Simulation summary

compound	symmetry	case	method	remark	result
copper germanate	#12	-	EV93	not the ground state	magnetic moment 0.20 μB per atom
(100) NiHfAs2 surface	#129	3.8 Å thick film	PBEsol+DMFT	-	largest lasting moment of a d shell in the paramagnet 0.101 μB; largest instantaneous moment of a d shell 1.001 μB; mass enhancement of the quasiparticles 1.193
SrO2	Cmcm	(100) surface, 10.3 Å film	EV93	-	electron affinity 1.57 eV
Y2CBr2	#166	two-dimensional structure, 2-layer stack	optB88-vdW	-	ionization energy 6.07 eV
ordered CaAl3.5Ga0.5	#21	-	HISS	-	calculated band gap 0.00 eV
V3Mo3Sb2	R32	-	r2SCAN	-	lattice constant a 7.066 Å; lattice constant c 8.635 Å
(100) ordered AlAs0.2Sb0.8 surface	#44	8.6 Å thick film	HSE12s+SOC	-	calculated band gap 1.28 eV
Pt2CuAl	#123	Ge_Cu defect, site fraction 1/8	r2SCAN	-	substitution energy 0.62 eV
Sr3Ga4	#71	-	r2SCAN+D3(BJ)-ATM	-	density of states within about 0.2 eV of the Fermi level 0.610 states/eV per atom
Li3H3N2	#6	V_N^{0} defect (4-fold site), simulation box of 32 atoms	r2SCAN	-	net spin moment of the cell 1 μB; largest spin moment on one atom 0.136 μB
Ti4Ag5Au	Amm2	-	N12	doubtful: it includes the strain energy of another functional's geometry	energy of mixing from Ti2Au3 and Ti2Ag3 in the I4/mmm structure -7.413 meV/atom
Li2H6PtO6	#147	two-dimensional structure, 2-layer stack	rev-vdW-DF2	-	ionization energy 4.63 eV
ordered TaNiGe0.5Si0.5	#26	Al_Si defect, site fraction 1/4	r2SCAN	-	substitution energy 1.05 eV
chalcopyrite-type zinc tin antimonide	-	Pb_Zn defect, site fraction 1/10	r2SCAN+rVV10	doubtful	net spin moment of the cell 0.500 μB; largest spin moment on one atom 0.047 μB
TaAu	-	(101) thin film, roughly 12 Å in thickness, a {111} face of the cubic parent, outermost tantalum substituted with zirconium	r2SCAN	-	density of states within about 0.2 eV of the Fermi level 0.703 states/eV per atom
(10-10) V2FePt6 surface	#189	6.4 Å thick film	r2SCAN	not the ground state	density of states within about 0.2 eV of the Fermi level 0.861 states/eV per atom; spin polarisation near the Fermi level 16.21 %; largest spin moment on one atom 3.471 μB
(010) ordered PbS0.2Se0.6Te0.2 surface	#8	8.7 Å thick film	r2SCAN	-	surface energy 0.28 J/m²
CsTlTe	#156	-	PET-MAD-S 1.6 (machine-learned potential)	-	elastic constant C44 11.78 GPa; Poisson's ratio (Hill average) 0.304; longitudinal speed of sound in a polycrystal 1.984 km/s; transverse speed of sound in a polycrystal 1.052 km/s; elastic Debye temperature 97.75 K
Ti2Co3NiAl10	#38	-	PBEsol	-	formation energy -0.52 eV per atom
TaMo2	#123	-	r2SCAN+SOC	-	formation energy -0.17 eV per atom
Hf4Ni3P8	#115	Zr_Hf defect (10-fold site), Zr doping level: 12.5%	PBEsol	-	density of states within about 0.4 eV of the Fermi level 0.412 states/eV per atom
In4Al2AsSb5	C2	-	PBEsol	-	volume 31.5 Å³ per atom
ordered In0.75Ga0.25P0.25Sb0.75	#1	Ga_Sb^{0} defect (next to 4 In), 32-atom cell, μ_i = μ_i(pure element)	LDA	doubtful: it includes the strain energy of another functional's geometry	formation energy 1.43 eV
(100) ordered Hg0.8Zn0.2S surface	#119	4.1 Å thick film	HSE12	-	electron affinity 3.65 eV